Computed values

According to HSE06-D3//r2SCAN+rVV10, Hf(NEtMe)4 adsorbed on Si0.5Ge0.5(100), with OH on each dimer's Si and H on its Ge, on alternate sides of the row (coverage 0.41 per nm², reacted: HfC12H33N4 (with H from the surface, on O)) (remark: not checked against measurements; one random arrangement of the alloy; other products may be lower) has an adsorption energy with surface reaction, referenced to the gas-phase molecule (exothermic negative) of -2.39 eV.
According to rev-vdW-DF2, AlH$_2$(CH$_3$) on Al/Cu-terminated θ-CuAl$_2$(101) (remark: this method missed its lab check) has an E$_{ads}$ (negative if bound) of -1.63 eV and a formation energy E$_f$ with respect to solid aluminum and gaseous CH$_4$ and H$_2$ of -0.04 eV.
According to rev-vdW-DF2, HCOOH* → COOH* + H* on Rh(111) with 2.5 Me-amd per nm² (1.57 nm² cell, Me-amd: N,N'-dimethylacetamidinate) (remark: this method missed its lab check on clean surfaces' barriers; the barrier may be too high, as the path starts above the reactants' lowest state; any barrier to entering the layer is left out) has an apparent activation energy relative to the gas-phase reactant of -0.48 eV.
According to r2SCAN+rVV10, Lu in place of Hf at the 180° domain wall on (010) in polar orthorhombic (Pca21) Hf0.5Zr0.5O2 (with the tetragonal pattern reversed and the polar layers in register, which is locally Pbca, cations ordered in planes that alternate along c, charge -1, defect at (0, 0, 0) of the non-polar parent's cell, one defect per 53 Å² of wall, wall moving with oxygen crossing the cation plane) (remark: not checked against measurements) has a ΔE‡ for motion of the undefected domain wall, same area of wall of 0.743 eV.
At the B2GP-PLYP-D3(BJ)//ωB97X-D3(BJ) level, gaseous Co(acac)(C4H6) (name: (acetylacetonato)(butadiene)cobalt) (remark: not checked against measurements) shows an IE_v of 6.92 eV.
According to DFT (r2SCAN), interstitial Nb (Nb$_{i}$) diffusion in WSi$_2$ (I4/mmm) has a local magnetic moment on Nb in the transition state of 0 μB, a saddle-point relaxation volume of 31.8 Å³, a shortest Nb–Si separation in the transition-state geometry of 2.26 Å and a shortest Nb–W separation in the transition-state geometry of 2.52 Å.
At the rev-vdW-DF2//r2SCAN+rVV10 level, the reaction SiH2Cl2(g) + H* → SiH2Cl* + HCl(g) (exchange with a surface group; the molecule's Cl atom bonds to the surface group's H atom, and the rest of the molecule stays on the surface) at a surface N atom on AlN (000$\bar{1}$) surface, H-covered (three-quarter H coverage of the outermost atoms, 1.00 nm² cell) (remark: not checked against measurements; a higher saddle may lie on the way) shows an E(TS) − E(adsorbed reactants) of 3.07 eV, a TS energy relative to isolated reactants of 1.57 eV and a reverse activation barrier E$_a$,r with respect to the adsorbed products of 1.68 eV.
At the HISS level, the point defect O$_{i}$ in HfO$_2$ (Pca2$_1$) (net magnetization 0 μB (q = 0), 1 μB (q = -1)) (remark: a lower electronic state was found; one charge is never the lowest (negative U); from an extrapolated curve; such barriers missed their lab check, and real ones can be far lower) shows a classical electron trapping barrier from configuration-coordinate potential energy curves, defect charge 0 before capture of 0.08 eV, a non-radiative electron-capture barrier by Marcus theory, starting from charge state 0 of 0.02 eV and a Marcus activation energy for hole capture by the defect in charge state -1 of 0.01 eV.
At the DD-r2SCAN level, vanadium on the Si site neighboring Cl on the C site in 4H-SiC (on the quasi-cubic site of C and the quasi-cubic site of Si, net spin 1 μB at charge +3 and 2 μB at charge +2) (remark: such values missed their lab check) shows a 0 K emission peak width (FWHM) for capture of a CBM electron by the +3 charge state of 0.39 eV.
According to RPBE//r2SCAN+rVV10, the etch step *ZrCl + HCl(g) → *ZrCl-Cl + H (on 1 O), where Cl is shared with Zr (HCl splitting its H-Cl bond; once the site has reacted with 1 HCl) on ZrO$_2$(001) (monoclinic, clean surface) (in-plane cell area of 1.07 nm²) (remark: not checked against measurements; the surface is metastable, as it has a lower form) has an adsorption energy of the pre-reaction complex (negative if exothermic) of 0.14 eV, a reaction energy from separated reactants to product of -0.18 eV and a reaction energy of the same dissociation, from separated reactants to the lowest product found (bonding may differ from the equation) of -0.80 eV.
According to HSE06 ΔSCF, a C atom (bonded to 1 C at 1.68 Å and 4 Si at 1.79 to 1.92 Å; 2.0 Å from the defect's centre; 1.5 Å into the 4H-SiC from the interface at the Si face (0001) of 4H-SiC) at a C dangling bond (backed by three Si, a C adatom over a second-layer C) with added H (charge +2; 0.5 Å into the amorphous SiO2 from the interface at the Si face (0001) of 4H-SiC) in a stack of SiO2 on the polar faces of 4H-SiC (model 2) (remark: atoms' shifts narrowly missed their lab check; one small model of the interface; the defect has rebonded away from its first site) has a C 1s core-level shift relative to the mean binding energy inside defect-free 4H-SiC of 2.08 eV.
According to DFT (r2SCAN), an ordered alloy with Se on 1 of 16 Mo sites in Mo (Im-3m) (neutral Mo15Se cell of symmetry Pm-3m, in tension along [100], other stresses relaxed) has a d(Mo–Mo) (most elongated Mo–Mo bond, tensile strain ε = 12.5%) of 3.587 Å, a d(Mo–Mo) (most elongated Mo–Mo bond, tensile strain ε = 13.3%) of 3.616 Å, a d(Mo–Mo) (most elongated Mo–Mo bond, tensile strain ε = 15%) of 3.676 Å and a d(Mo–Mo) (most elongated Mo–Mo bond, tensile strain ε = 17.5%) of 3.729 Å.
At the RPBE//r2SCAN+rVV10 level, the etch step *RuCl2 + *Cl → RuCl3(g) (the Ru is an adatom, and takes Cl from the terrace) on RuAl(110) with 1.0 chlorine atoms per square nanometre on the terrace (cell area 1.00 nm²) (remark: not checked against measurements; its electronic state is in doubt; r2SCAN+rVV10's magnetism here may be an artefact; the open-shell product is less sure) shows an effective activation energy E$_a$,eff (largest uphill climb from any state to a later one, desorption included) of 3.66 eV.
According to DFT (LDA), Zn/Hf co-substituted wurtzite GaN with cation-site fractions of 16.7% Zn and 16.7% Hf ((0001) film, -2% biaxial strain, one Ga$_{32}$Zn$_8$Hf$_8$N$_{48}$ SQS, lowest-barrier unconstrained switching path found, 48 f.u.) (remark: not checked against measurements) has an energy barrier to polarisation reversal, ΔE$_b$ of 106.4 meV per formula unit.
At the DFT (r2SCAN) level, the point defect Be$_{N}$ in TiN (Fm$\bar{3}$m) (remark: not checked against measurements) shows a defect formation energy of dissolved Be, chemical potentials set by bulk Be and N$_2$ of 5.21 eV.
At the hybrid DFT (HSE06) level, missing O atom with N added, near the boundary of amorphous HfO$_2$ on amorphous Al$_2$O$_3$ (0.1 Å from interface 1 on the amorphous Al$_2$O$_3$ side) (remark: one site in one model; the defect moves or rebonds away from this site) shows a net spin polarization N↑ − N↓ in charge state +5 of 0.00 μB, a N–O bond length, the shortest bond of the N atom, in charge state +5 of 1.189 Å and an atomic charge of N in the intrinsic atomic orbital basis, charge state +5 of 0.34 e.
At the RPBE//r2SCAN+rVV10 level, the ligand transfer F* + AlCl(CH3)2 → Cl* + AlF(CH3)2, which hands Cl to a top In atom (originally bonded to 6 F; already with 1 Cl in place of as many F) on InF$_3$ (01$\bar{1}$2) (cell area 1.17 nm²) (remark: not checked against measurements) shows an energy of the most strongly bound state found relative to the separated reactants of -1.37 eV.
At the DFT (r2SCAN) level, an In atom (bonded to 4 O; to 5 O without the defect; 2.20 Å from the defect) at an O vacancy (charge +2; the missing O was bonded to 1 In, 1 Ga and 2 Zn; nearest metals In at 2.2 Å, Zn at 2.3 Å, Ga at 2.5 Å, Zn at 2.6 Å and In at 3.6 Å) in amorphous multicomponent oxide with In, Ga and Zn cations in a mole ratio of 3:2:1 (remark: not checked against measurements; a learned potential made the glass; includes a lasting rearrangement of the glass; without the cell's charged background, about 0.2 eV higher per unit of positive charge; with the core hole its sign may differ) shows a ΔE$_B$(In 1s, initial state) with respect to the pristine-film In average of 0.86 eV and a ΔE$_B$(In 1s, initial state) with respect to the same site in the defect-free cell of 0.59 eV.
According to HSE06 ΔSCF on r2SCAN geometries, the V$_{N}$–Cd$_{Ga}$ pair in GaN (charge 0, atom: N with 3 Ga at 1.90 to 1.91 Å and 1 Cd at 2.24 Å, 2.2 Å from the defect) (remark: such values missed their lab check) has a ΔE$_B$(N 1s) relative to the perfect crystal of -0.69 eV.
According to DFT-PBEsol, Ta at the coincidence interface of Rh(111) with N-terminated wurtzite AlN(000-1) (one solute atom per 0.75 nm², matched at 4:3 surface cells, rotated by 30°, AlN strained by -0.1% and -0.1%) (remark: the same calculation in r2SCAN missed its lab check; an idealized interface, with no sites tried inside the AlN) has a Rice-Wang embrittlement energy per solute atom, signed negative for embrittlers and positive for cohesion enhancers, solute ending up on the Rh fracture surface of 0.48 eV.
At the r2SCAN on HSE06 geometries level, the point defect W$_{Ga}$ in GaAs (charge 0, spin 1/2, about D2d symmetry, nucleus: As with 1 W at 2.45 Å and 3 Ga at 2.47 Å, 2.45 Å from the atom with the most spin, mean of 4 alike) (remark: the ground state is unsure; the isotropic part lacks core polarization; in a test radical the isotropic part was over 25% off the all-electron value) shows an isotropic part of the ⁷⁵As hyperfine interaction of -34.5 MHz and an axial component T of the As-75 hyperfine tensor (A∥ = a$_{iso}$ + 2T) of -3.03 MHz.
According to ωB97M-V//r2SCAN+rVV10, the ligand transfer F* + AlCl2(CH3) → Cl* + AlFCl(CH3), which hands Cl to a top Al atom (originally bonded to 3 O and 3 F) on fluorinated α-phase Al$_2$O$_3$(0001) with 15.3 F per square nanometre (cell area 1.37 nm²) (remark: r2SCAN+rVV10 missed its lab check on barriers; a surface atom is also pulled from its site; the product has a lower form) has an effective activation energy E$_a$,eff (largest uphill climb from any state to a later one, desorption included) of 2.93 eV.
According to DFT-PBEsol, aluminum-doped, cation-deficient ZnO, hexagonal BN-like polymorph with planarity enforced, 4.17% dopant and 2.08% compensating vacancies on cation sites (zero stress, one Zn$_{45}$Al$_2$O$_{48}$ special quasirandom structure (SQS)) (remark: the same calculation in HSE06 missed its lab check) has a theoretical band gap E$_g$ (counting any defect levels) of 0.91 eV.
At the DFT-PBEsol level, the band of the Si-O stretch of O bonded to Hf and Si (one mode per cell) at the reacting site before the step O-Hf(C5H5)(OH)2* + H2O → O-Hf(OH)3* + CpH (earlier: HfCp(NMe2)3 binds at O-H and loses NMe2 as HNMe2, then H2O replaces the grafted group's NMe2 with OH, releasing HNMe2 (twice)) on SiO$_2$(101) (α-cristobalite, 4.9 single silanols/nm²) (simulation cell of 1.6 nm²) (remark: not checked against measurements; rough, from few k-points) shows an absolute IR intensity A per cell (E ∥ surface, both directions summed) of 40 km/mol.